Calculated properties

ilmenite-type NiMnO3 (R-3, No. 148), (0001) biaxial strain, ε = -3% by MGGAC -> largest spin moment on one atom 2.681 μB [lab value: unstrained NiMnO3 (R-3): ordered moment = 2.2 μB (for Mn, neutron diffraction)]